Simulation summary

C30H44N2O4 (P-1, #2)
functional: r²SCAN+rVV10 shifted to the HSE06 gap
static refractive index n(0): 1.81
high-frequency relative permittivity: 3.29
index of refraction n for 589 nm light: 1.97
Δn (long-wavelength limit): 0.570
birefringence at 589 nm: 0.897
photon energy at which the direct absorption coefficient reaches 1 μm⁻¹: 2.95 eV

Ca2AgBiSe4 (P2/m, #10)
functional: r²SCAN shifted to the HSE06 gap + SOC
static refractive index n(0): 2.99
high-frequency relative permittivity: 8.93
index of refraction n for 589 nm light: 3.38
Δn (long-wavelength limit): 0.185
birefringence at 589 nm: 0.338
photon energy at which the direct absorption coefficient reaches 1 μm⁻¹: 1.19 eV

K2Hf(PO4)2 (P-3, #147)
functional: r²SCAN shifted to the HSE06 gap
static refractive index n(0): 1.58
high-frequency relative permittivity: 2.51
index of refraction n for 589 nm light: 1.60
Δn (long-wavelength limit): 0.002
birefringence at 589 nm: 0.002
νd: 60

NaGdRe4O16·4H2O (P-4n2)
functional: r²SCAN shifted to the HSE06 gap
static refractive index n(0): 1.81
high-frequency relative permittivity: 3.29
index of refraction n for 589 nm light: 1.85
Δn (long-wavelength limit): 0.021
birefringence at 589 nm: 0.022
νd: 32

CaY2BiO6 (R3, #146)
functional: r²SCAN shifted to the HSE06 gap
static refractive index n(0): 2.17
high-frequency relative permittivity: 4.73
index of refraction n for 589 nm light: 2.28
Δn (long-wavelength limit): 0.054
birefringence at 589 nm: 0.217
photon energy at which the direct absorption coefficient reaches 1 μm⁻¹: 1.34 eV

RaGaSnH (P3m1, #156)
functional: r²SCAN+rVV10 shifted to the HSE06 gap
static refractive index n(0): 3.84
high-frequency relative permittivity: 14.7
index of refraction n for 589 nm light: 4.60
Δn (long-wavelength limit): 0.959
birefringence at 589 nm: 0.772
photon energy at which the direct absorption coefficient reaches 1 μm⁻¹: 0.72 eV

Na5SbO5 (C2/c)
functional: r²SCAN shifted to the HSE06 gap
static refractive index n(0): 1.65
high-frequency relative permittivity: 2.73
index of refraction n for 589 nm light: 1.69
Δn (long-wavelength limit): 0.053
birefringence at 589 nm: 0.060
νd: 25

HgGe2Br4 (Cm, #8)
functional: r²SCAN+rVV10 shifted to the HSE06 gap
static refractive index n(0): 2.47
high-frequency relative permittivity: 6.09
index of refraction n for 589 nm light: 2.83
Δn (long-wavelength limit): 0.425
birefringence at 589 nm: 0.882
photon energy at which the direct absorption coefficient reaches 1 μm⁻¹: 2.40 eV

BaTa(BF4)F6 (P2/c, #13)
functional: r²SCAN shifted to the HSE06 gap
static refractive index n(0): 1.43
high-frequency relative permittivity: 2.04
index of refraction n for 589 nm light: 1.44
Δn (long-wavelength limit): 0.010
birefringence at 589 nm: 0.010
νd: 83

Cs2TlCl3 (R-3c, #167)
functional: r²SCAN+rVV10 shifted to the HSE06 gap
static refractive index n(0): 1.75
high-frequency relative permittivity: 3.05
index of refraction n for 589 nm light: 1.79
Δn (long-wavelength limit): 0.040
birefringence at 589 nm: 0.045
νd: 27

Cs3PbCd2Br9 (P-3m1, #164)
functional: r²SCAN+rVV10 shifted to the HSE06 gap
static refractive index n(0): 1.96
high-frequency relative permittivity: 3.85
index of refraction n for 589 nm light: 2.05
Δn (long-wavelength limit): 0.008
birefringence at 589 nm: 0.012
photon energy at which the direct absorption coefficient reaches 1 μm⁻¹: 3.35 eV

anhydrous copper nitroprusside (CuFe(NO)(CN)5)
functional: r²SCAN shifted to the HSE06 gap
static refractive index n(0): 1.63
high-frequency relative permittivity: 2.66
index of refraction n for 589 nm light: 1.66
Δn (long-wavelength limit): 0.139
birefringence at 589 nm: 0.163
νd: 27